DFT results

Ti₃O₄ (space group No. 139) / DFT (r2SCAN) / ΔE_f: -3.02 eV atom⁻¹